Simulation summary

We ran r2SCAN + T-matrix on a chlorine interstitial in 4H-carborundum (4H, q = +1) (remark: not checked against measurements; the defect's scattering is probably a little low; a charged defect's resonance can depend on the cell's size) and found that its lowest resonant phonon-scattering frequency (sharp or broad, from the scattering phase shifts) is 4.8 THz.